## Cu2O(100) with 5.6 bridging OH per nm² (a model of copper's native oxide) versus methylated amorphous SiO2 (a model of SiOCH), with 2.8 Si-CH3 and 1.4 OH per nm², initial uptake of bis(ethylcyclopentadienyl)ruthenium after the inhibitor bis(dimethylamino)dimethylsilane (100 Pa; a full layer wherever it stays), precursor at 10 Pa
transition-state theory on HSE06-D3(BJ)//r²SCAN+rVV10 (no better than guessing on published processes) results
remark: r2SCAN+rVV10 missed its lab check on sticking probabilities; first steps on ideal surfaces, not a film's selectivity; one patch of a glass that a learned potential made; the limits are for a further step that takes 1 s or no time; the slab may have a lower form; this approach missed its lab check on selectivity; uptake on SiOCH may be too high; uptake on oxidised Cu is rough
lower-bound estimate of the decadic logarithm of the uptake-rate ratio of oxidised Cu to SiOCH at 150 °C: 19.0
upper limit of log10 of the uptake rate on oxidized Cu over that on SiOCH at 150 °C: 28.1